First-principles data

Task: estimate the r2SCAN+rVV10 result for Cs₂Ca₂BrCl₅ (space group P4/m).
Answer: crystal density 3.16 g/cm^3, energy above the convex hull of competing phases 6 meV atom⁻¹ and atomization energy per atom 4.00 eV atom⁻¹

Q: What does PBEsol give for tetranickel nitride (Ni₄N) (space group Pm-3m)?
A: The largest atomic magnetic moment is 0.64 μ_B, the spontaneous magnetization is 0.32 T, the abs((N_↑ − N_↓)/(N_↑ + N_↓)) at EF is 40 % and the energy of the lowest non-ferromagnetic order relative to the ferromagnetic state is 33 meV per magnetic atom.

Q: What does r2SCAN give for Ho₆Ir₂Cd (space group P-6) (remark: 4f moments left out; the magnetic order is undecided)?
A: The net spin moment is 0.1 μB/atom.

Task: estimate the r2SCAN result for Sr2NH (space group R-3m).
Answer: formation energy per atom -0.8 eV atom⁻¹

Task: estimate the r2SCAN result for Ba₄Mn₂Fe₂O₉ (space group P2).
Answer: net spin moment 0.0 μB/atom

Q: What does r2SCAN give for Ca2Hf5O12 (space group P-1)?
A: The V/N is 12 Å3/atom.

Task: estimate the r2SCAN+rVV10 result for Tl₂MnTe₂ (space group Ibam).
Answer: largest atomic magnetic moment 4.24 μ_B, spontaneous magnetization 0.00 T and energy of the lowest non-ferromagnetic order relative to the ferromagnetic state -136 meV per magnetic atom

Task: estimate the r2SCAN result for Sr(O2)2 (space group I4/mcm).
Answer: crystal density 3.66 g/cm^3 and atomization energy per atom 3.69 eV atom⁻¹